Ti<sub>5</sub>In<sub>4</sub>, (110) slab, ~7 Å thick, outermost In replaced by Sn by SCAN+rVV10 => workfunction 4.40 eV
Zr<sub>5</sub>Te<sub>4</sub> (101) (space group I4/m), 3.6 Å thick layer by GGA-PBEsol => workfunction 4.11 eV
Ti<sub>3</sub>AlO (110) (space group Cmcm), 8.7 Å thick layer by HSE06 => workfunction 3.46 eV
TiW<sub>2</sub> (001) (space group I4/mmm), 9.5 Å thick layer by HSE06 => workfunction 3.97 eV